According to LAK on r2SCAN geometries, an O atom (bonded to 2 Ga and 1 Zn; 3.90 Å from the defect) at an O vacancy (charge +2; the missing O was bonded to 1 In, 1 Ga and 2 Zn; nearest metals Zn at 2.1 Å, Zn at 2.2 Å, In at 2.4 Å, Ga at 2.5 Å and In at 3.0 Å) in amorphous oxide with a metal composition of In:Ga:Zn = 2:1:3 (remark: such values missed their lab check; a learned potential made the glass) has a quadrupole coupling C_Q of ¹⁷O of 4.00 MHz.
At the r²SCAN level, an O vacancy (charge +1; the missing O was bonded to 2 Ga and 1 Zn; nearest metals Ga at 1.6 Å, Zn at 2.2 Å, Ga at 2.7 Å, Zn at 2.9 Å and Ga at 3.4 Å) in amorphous oxide with a metal composition of In:Ga:Zn = 2:1:2 (remark: not checked against measurements; a learned potential made the glass; this form is never the stable one in HSE06) shows a standard deviation of the whole ESR pattern from In, Ga and H hyperfine splittings of 93.0 mT, a standard deviation of the whole ESR pattern from In, Ga and H hyperfine splittings (without the nucleus that adds most) of 7.1 mT and a participation ratio of the spin (as a share of a cell of about 160 atoms) of 0.037.